1. C15H16Cl2N2Pd (P-1): r2SCAN r2SCAN gap without the coupling 2.12 eV
2. Cs3NaMg2Pb2 (Pm): r2SCAN r2SCAN gap without the coupling 0.24 eV
3. In$_2$Mg$_3$S$_6$ (P3m1, No. 156): r2SCAN r2SCAN gap without the coupling 1.68 eV
4. C14H11LiO4 (P-1): r2SCAN r2SCAN gap without the coupling 3.70 eV
5. CdO$_5$Se$_2$ (C2/c, No. 15): r2SCAN r2SCAN gap without the coupling 3.58 eV
6. KBePaS4 (P21/m): r2SCAN r2SCAN gap without the coupling 1.21 eV
7. P$_2$Rb$_4$Se$_9$ (C2/c, No. 15): r2SCAN r2SCAN gap without the coupling 1.78 eV
8. C$_{16}$H$_{28}$N$_2$O$_{16}$S$_2$ (P$\bar{1}$, No. 2): r2SCAN r2SCAN gap without the coupling 3.23 eV